Computed values

formula & space group & system & theory & result \\
\hline
Zn4SSe2Te & #160 & - & GGA-PBEsol & lowest optical-branch frequency at the BZ center (negative for an imaginary mode) 37.04 1/cm \\
BaSrCa2Sb2O & #107 & (001) plane strained biaxially by -2.4% & HSE06 & lowest optical-branch frequency at the BZ center (negative for an imaginary mode) 64.90 1/cm \\
Ru2Si & #225 & under 8 GPa pressure & HSE06 & lowest optical-branch frequency at the BZ center (negative for an imaginary mode) 175.7 1/cm \\
K4AuHCl2 & P2/m & - & GGA-PBEsol & lowest optical-branch frequency at the BZ center (negative for an imaginary mode) 37.88 1/cm; mean clamped-ion dielectric constant 2.954; orientationally averaged refractive index in the long-wavelength limit 1.719 \\
AgInSnO4 & #82 & - & r²SCAN & lowest optical-branch frequency at the BZ center (negative for an imaginary mode) 44.04 1/cm \\
CsKIn2Pb2 & #99 & sheared by +1.12% between the [100] and [001] axes & GGA-PBEsol & lowest optical-branch frequency at the BZ center (negative for an imaginary mode) 29.06 1/cm \\
BeCu2SnSeS3 & #1 & under 20 GPa pressure & HSE06 & lowest optical-branch frequency at the BZ center (negative for an imaginary mode) 42.49 1/cm \\
Ba2HfS2Se2 & #139 & - & rVV10+SOC & lowest optical-branch frequency at the BZ center (negative for an imaginary mode) 58.29 1/cm \\